First-principles data

DFT (LDA) run on Sr2RuAlO6 (space group No. 225) (remark: not the ground state) finished: magnetization M = 0.14 μB per atom
DFT-HSE06 run on MnFeCo3PtNi2 (space group P2/m), +3.6% biaxial strain in the (001) plane finished: magnetization M = 1.88 μB per atom
PBEsol+U run on PrRhSi (space group No. 129) (remark: doubtful: the run may have ended in a false, metastable or unconverged electronic or spin state) finished: magnetization M = 0.86 μB per atom
DFT-HSE06 run on FeCo6Ga3 (space group No. 11), ε = +3% along [100], all other strain components zero finished: magnetization M = 1.24 μB per atom
PBEsol+SOC run on MoGeO4 (space group No. 113) finished: magnetization M = 0.27 μB per atom
DFT-r2SCAN run on MnCu3Te2Se2 (space group No. 35) finished: magnetization M = 0.28 μB per atom
rev-vdW-DF2+SOC run on manganese disulfide (MnS2) (space group No. 164) finished: magnetization M = 0.94 μB per atom
r2SCAN+rVV10 run on BaSr2Co3O6 (space group C2) finished: magnetization M = 0.75 μB per atom
DFT-r2SCAN run on Fe5Co4Pt (space group No. 123) finished: magnetization M = 2.24 μB per atom
DFT-r2SCAN run on dysprosium niobate (DyNbO4) (space group No. 15) finished: magnetization M = 0.83 μB per atom
OFR2 run on Co4Fe3Pd (space group No. 187) finished: magnetization M = 1.84 μB per atom
DFT-PBEsol run on MnAg3 (space group No. 221), at the lattice parameters of MnPt3 finished: magnetization M = 1.03 μB per atom